Simulation summary

When a Zn atom (bonded to 5 O; 3.98 Å from the defect) at an O vacancy (charge 0; the missing O was bonded to 3 In and 1 Ga; nearest metals Ga at 1.4 Å, In at 1.9 Å, In at 2.2 Å, In at 2.6 Å and Ga at 3.4 Å) in amorphous InGaZnO4 is calculated with r2SCAN (remark: such values missed their lab check; a learned potential made the glass), the ⁶⁷Zn quadrupole coupling C_Q (eQV_zz/h) is 14.1 MHz and the quadrupolar asymmetry is 0.07.
When a Zn atom (bonded to 5 O; 3.89 Å from the defect) at interstitial H (charge -1; as H on metal; nearest metals Zn at 1.6 Å, Zn at 1.8 Å, In at 2.9 Å, Zn at 3.0 Å and In at 3.3 Å) in a-In–Ga–Zn–O with cation ratio In:Ga:Zn = 1:1:4 is calculated with HSE06 on r²SCAN geometries (remark: such values missed their lab check; a learned potential made the glass; usually not the lowest form at this charge), the ⁶⁷Zn quadrupole coupling C_Q (eQV_zz/h) is -17.9 MHz.
When a Zn atom (bonded to 4 O and 1 H; to 4 O without the defect; 2.16 Å from the defect) at interstitial H (charge -1; as H on metal; nearest metals Ga at 1.7 Å, In at 1.9 Å, Zn at 2.2 Å, Ga at 3.0 Å and In at 3.4 Å) in a-In–Ga–Zn–O with cation ratio In:Ga:Zn = 3:1:2 is calculated with HSE06 on r²SCAN geometries (remark: such values missed their lab check; a learned potential made the glass; the structure isn't a minimum in HSE06; usually not the lowest form at this charge), the ⁶⁷Zn quadrupole coupling C_Q (eQV_zz/h) is 24.2 MHz.